Simulation summary

When the reaction AlH(CH3)2* → Al(CH3)2* + H* on Al-terminated Al3Ti(110) precovered with 3.6 CH3CH(CH3)O per nm² (slab area 1.4 × 10⁻¹⁴ cm² per cell) is calculated with harmonic transition-state theory on r2SCAN+rVV10//rev-vdW-DF2 (remark: the same calculation in rev-vdW-DF2 missed its lab check on clean surfaces' barriers; the layer rearranges into a higher form than its reference, and a lower one may exist; the barrier may be too low, as DFT didn't follow the whole path), the log10 γ (reaction probability per gas-phase collision with the surface, no blocking by the layer, 300 °C) is -4.2.
We ran r2SCAN+rVV10 on wurtzite-type AlN with gallium substituted on 8.33% and yttrium on 8.33% of the cation sites (zero stress, one Al40Ga4Y4N48 SQS supercell, coherent switching path through the planar layered-hexagonal structure) and found that its spontaneous polarization Ps (half the switched charge along c) is 128.2 μC/cm2, its average anion displacement during polarization switching, measured against the cations is 1.182 Å and its effective anion charge averaged over the switching path is -2.97 e.
We ran r²SCAN on an added Y atom in a-W39Si23N38 (relaxed from the largest voids, site-averaged) (remark: a learned potential made the glass) and found that its atoms-in-molecules (AIM) charge on Y at the saddle of the easiest diffusion jump is 1.92 e, its Y Bader volume in the transition state for the lowest-barrier migration hop is 13.0 Å³, its Y magmom at the transition state of the easiest hop is 0 μ_B and its distance from Y to its nearest atom at the easiest hop's saddle is 2.21 Å.
When an O atom (neighbours Zn at 1.85 Å (which has 4 O), Zn at 1.95 Å (4 O), In at 2.15 Å (5 O); 2.55 Å from the defect) at interstitial H (charge -1; as H on metal; nearest metals Zn at 1.6 Å, In at 1.9 Å, In at 2.3 Å, Zn at 3.0 Å and Zn at 3.5 Å) in amorphous phase of In-Ga-Zn-O with 3:1:1 cation stoichiometry is calculated with HSE06 on r2SCAN geometries (remark: such values missed their lab check; a learned potential made the glass; usually not the lowest form at this charge), the ¹⁷O NMR quadrupolar coupling parameter C_Q is 4.97 MHz and the electric-field-gradient (EFG) asymmetry η is 0.34.
When the band of the skeletal bend at Si bonded to three C and O (mixed with the antisymmetric Ga-O stretch of O bonded to two Ga and Si; skeletal bend at N bonded to two C and two Ga; one mode per cell) at the reacting site after the step SiMe3(NMe2) → SiMe3* + NMe2* on pristine β-Ga2O3(010) (computational cell 1.4 nm² in area) is calculated with r2SCAN+rVV10 (remark: such values missed their lab check in r2SCAN+rVV10; the product may have lower forms), the harmonic frequency is 491 cm^-1 and the harmonic wavenumber after deuteration (H → D) is 434 cm^-1.
We ran HSE06 on r2SCAN geometries on an In atom (bonded to 5 O; 2.83 Å from the defect) at an O vacancy (charge +2; the missing O was bonded to 3 In and 1 Ga; nearest metals In at 2.4 Å, In at 2.5 Å, Ga at 2.6 Å, In at 2.8 Å and Zn at 3.4 Å) in amorphous phase of In-Ga-Zn-O with 5:1:6 cation stoichiometry (remark: such values missed their lab check, which had only other elements; a learned potential made the glass) and found that its ¹¹⁵In quadrupolar coupling constant C_Q is 270 MHz.
We ran r²SCAN on H diffusion along the Σ3 (112)[1-10] symmetric tilt grain boundary in fcc Cu (remark: this method missed its lab check) and found that its H interstitial migration barrier along [1-10] is 0.18 eV and its H interstitial migration barrier along [11-1] is 0.43 eV.
We ran rev-vdW-DF2 on the cyclic fragment cyclo[CH2CH2CH2CH2CH2CH2] adsorbed at the Si/Ti-terminated (131) facet of C54-TiSi2, with a < b < c and found that its minimum adsorbate–surface C–Ti distance is 2.60 Å, its minimum adsorbate–surface H–Ti distance is 2.06 Å and its d_C–C of the adsorbed species is 1.53 Å.
We ran r2SCAN+rVV10 on the reaction O-H* + InMe3 → O-InMe2* + CH4 (first ligand exchange) on chlorinated alpha-Al2O3(0001), terminal Cl at 5.1 per nm² and bridging OH at 5.1 per nm² (simulation box cross-sectional area: 1.37 nm2) and found that its slab HOMO energy vs. vacuum before reaction is -8.77 eV, its slab LUMO energy relative to vacuum before the reaction step is -2.81 eV, its slab HOMO energy vs. vacuum after reaction (any gas-phase product removed) is -7.80 eV and its post-reaction slab LUMO (vs. vacuum, any volatile product removed) is -3.12 eV.
We ran ωB97M-V//r2SCAN+rVV10 on the etch step *Ga + *OH + HBr(g) → *Ga-Br + H2O(g) (HBr turning OH into H2O) on GaN(0001) surface with 3/4 ML OH and 1/4 ML H2O atop the surface Ga atoms (periodic surface cell, 1.05 nm² in area) (remark: not checked against measurements; a higher saddle may lie on the way; other bonds change too; the polar slab has an unscreened field; the saddle covers only a later part of the step; the saddle may be that of another motion; the surface is metastable, as it has a lower form) and found that its Ea from the initial state of the path is 0.19 eV and its saddle-point energy relative to the separated reactants is -0.47 eV.
When MoCp2Cl2 adsorbed on Mo(110) precovered with 24.0 B per nm² (1.75 nm² cell) is calculated with r2SCAN+rVV10//rev-vdW-DF2 (remark: the same calculation in rev-vdW-DF2 missed its lab check on clean surfaces; the search may have missed a lower arrangement of the layer), the adsorption energy, with more negative values meaning stronger binding is -2.12 eV.
We ran r²SCAN on La migration by the vacancy mechanism in Ti2N (P42/mnm) (on Ti's site, paired with a vacancy of Ti) and found that its local magnetic moment on La in the most stable configuration is 0 μ_B, its ΔV_rel (ground state) is 4.7 Å³, its d_min(La-N) in the lowest-energy configuration is 2.53 Å and its d_min(La-Ti) in the lowest-energy configuration is 2.72 Å.